compound; symmetry; case; functional; computed band-gap energy [eV]
Ni8AuPdSn2; P3m1, trigonal; -; DFT-HSE06; 0.00
Pd5Ag; C2/m, monoclinic; under biaxial strain of -2% in the (001) plane; DFT (LDA); 0.00